Calculated properties

Compound, System, Functional, Si-Si distance at the transition state (a bond that the reaction forms) [Å], I-Si distance at the transition state (a bond that the reaction forms) [Å], Si-I distance at the transition state (a bond that the reaction breaks) [Å], Lower bound on the transition state's imaginary frequency [cm-1]
otherwise chlorine-covered silicon (001)-(2×1) surface, "reaction SiH2I2(g) → SiH2I* + I* (dissociative adsorption) at the two atoms of one dimer (bare Si and bare Si), periodic surface cell, 2.36 nm²", r2SCAN+rVV10, 2.98, 2.62, 2.58, 50